compound & symmetry & case & method & result \\
\hline
ordered Hf0.5Ti0.5Nb3 & Cmmm & vanadium at the Nb position (next to 2 Hf, 10 Nb and 2 Ti), 1 in 24 & HSE06 hybrid DFT & electronic density of states near the Fermi level (within about 0.4 eV) 1.214 states/eV per atom \\
VPdS2 & P-6m2 & (11-20) slab, 4.6 Å film & DFT-LDA & electronic density of states near the Fermi level (within about 0.2 eV) 0.908 states/eV per atom \\